Simulation summary

[r2SCAN ΔSCF on r2SCAN+rVV10 geometries] OH-terminated m-HfO2(-111) (terminal OH: 2.3 nm⁻², bridging OH: 2.3 nm⁻²), Hf atom (in Br3Hf; bonded to 3 Br, and to 3 O of the surface) of reacted HfBr4 (split into Br3Hf (on Hf and O) and Br (on Hf)), adsorbate coverage of 0.76 per nm² (remark: its lab check passed, but had no case like this; its calibration, in a metal, may not carry over; other products may be lower; less sure for a transition metal in a compound): Hf 4f7/2 XPS binding energy referred to the vacuum level of the surface before adsorption and calibrated to a single measured peak = 22.18 eV
[r2SCAN meta-GGA] wurtzite-structure AlN containing 8.33 at.% zinc and 8.33 at.% titanium relative to total cations, (0001) layer biaxially strained by +2%, one Al40Zn4Ti4N48 quasirandom cell, no configurational averaging (remark: not checked against measurements): ε⊥^S (static, E ⊥ c) = 9.20, clamped static relative permittivity along the c axis = 12.34
[r2SCAN+rVV10] clean W(110), H2 adsorbed on a full inhibitor layer of pyridine (bound by pyridine → C5H4N* + ½ H2; 4.7 per nm²), A = 1.48 nm² per cell: shortest H–C distance between the molecule and the surface (H in the molecule, C in the surface) = 2.79 angstrom, net Bader charge on the adsorbed molecule = -0.01 e
[DFT (PBEsol)] Ge(100)-(2×1) with the dangling bond of each dimer atom saturated by H, band of the antisymmetric N-C stretch of CH3 bonded to N (mixed with the skeletal bend at Ge bonded to three Ge and N; rock of CH3 bonded to N; one mode per cell) at the reacting site after the step Ge-H* + SiMe3(NMe2) → Ge-NMe2* + SiHMe3, in-plane cell area of 1.3 nm² (remark: the product may have lower forms): wave number (harmonic) = 1187 cm⁻¹
[r2SCAN meta-GGA] non-polar orthorhombic (Pbcn) Hf0.5Zr0.5O2 with Ga on 12.5% of the cation sites and Nb on 12.5% of the cation sites, stress-free, one quasi-random Hf12Zr12Ga4Nb4O64 cell (remark: not checked against measurements): total energy relative to the ferroelectric orthorhombic phase (Pca21) = -7.4 meV per formula unit
[B3LYP-D4/C-PCM with no outer waters] aqueous [ZrCl3(OH)2(H2O)]⁻, octahedral, singlet: shortest Zr–Cl bond distance = 2.530 angstrom, Zr–Cl bond length (max) = 2.577 angstrom, shortest Zr–O(hydroxide) distance = 1.965 angstrom, max. zirconium–hydroxide bond length r(Zr–OH) = 1.987 angstrom, Zr–O(water) bond distance = 2.359 angstrom
[HSE06 hybrid DFT] ordered Hf0.5Zr0.5O2 (space group Pc), migration of the hydrogen interstitial, an ordered alloy, path: the lowest for long-range travel within one plane, charge +1 (remark: a rival form or path lies close; not checked against measurements): migration volume (positive if pressure raises the barrier) = 0.7 Å^3, strain derivative of the migration barrier for biaxial strain in the (001) plane (tensile positive) = -47 meV/%, strain derivative of the migration barrier for uniaxial stress along [100] (tensile strain positive) = -22 meV/%
[r2SCAN meta-GGA] 4H-SiC, Si_C-Cl_C pair, 4H polytype, charge +3, C1 symmetry, local vibrational mode: the 2nd highest of 2, in a phonon gap: mode kinetic energy fraction on the defect Si = 0.45, fractional contribution to the mode's kinetic energy from one Si neighbor 2.14 Å from the defect Si (top contributor of 2 such neighbors) = 0.24, kinetic energy distribution (KED) fraction of the mode for Si at 2.14 Å from the defect Si (lower-share atom of 2) = 0.12, polar angle θ of the displacement relative to c (defect Si) = 49 degrees